rev-vdW-DF2 run on pristine Pd(111), ordered monolayer of the carboxylic acid C11H5F17O2 (R-COOH → RCOO* + ½ H2, R = 1H,1H,2H,2H-perfluorodecyl), 1-molecule cell, 3.81 molecules/nm² (remark: this kind of calculation missed its lab check; r2SCAN+rVV10's magnetism here may be an artefact) finished: monolayer thickness (top atom of the uncoated surface to top atom of the molecules, excluding H) = 15.3 Å
B3LYP-D4/C-PCM run on aqueous-phase Hf–N bond scission by F⁻ in the model cluster Hf(OH)₃-NHHf(OH)₃ for the oxidised surface of hafnium nitride, 3 additional explicit H₂O, etchant at 1 mol L⁻¹, path starting with binding of the new group at the metal center (remark: this method missed its lab check; the metal has fewer neighbors than in many solids, so may react far more easily than its film; the metal may hold too few waters; ωB97M-V's barriers on metals are below measured ones; forms with a further bridge, which can be much lower, were left out) finished: Gibbs free energy increase at 25 °C between the two points that define the ωB97M-V barrier = 53.3 kJ mol⁻¹
rev-vdW-DF2 run on bare m-ZrO₂(1̄11), band of the skeletal bend at N bonded to two C and two Zr (mixed with the rock of CH3 bonded to N; the higher in wavenumber of 2 such; one mode per cell) at the reacting site after the step SiMe3(NMe2) → SiMe3* + NMe2*, A_cell = 1.3 nm² (remark: such values missed their lab check in r2SCAN+rVV10; the product may have lower forms) finished: harmonic frequency ω = 522 1/cm
vdW-DF2 run on isopropanol adsorbed on clean Cu(100), molecular adsorption, coverage 0.99 nm⁻² (remark: the same calculation in r2SCAN+rVV10 missed its lab check) finished: adsorption energy E_ads (negative = exothermic) = -0.48 eV